DFT results

Task: estimate the r²SCAN result for a Zn atom (neighbours O at 1.91, 1.94, 2.09, 2.17 and 2.29 Å; nearest metal Ga at 2.95 Å; 4.87 Å from the defect) at an O vacancy holding one H (charge 0; as H on metal; the missing O was bonded to 1 In, 1 Ga and 2 Zn; nearest metals Ga at 1.8 Å, Zn at 2.1 Å, In at 2.4 Å, Zn at 2.5 Å and Ga at 3.5 Å) in a-InGaZnO<sub>4</sub> (cooling rate 3 K/ps) (remark: a learned potential made the glass; it may ionize in a larger cell; this form is never the stable one in HSE06).
Answer: s-projected atomic spin population (PAW sphere) 0.005 electrons, α minus β p-electron population in the atom's PAW sphere 0.003 electrons and d component of the site-projected spin magnetisation (PAW sphere) 0.001 electrons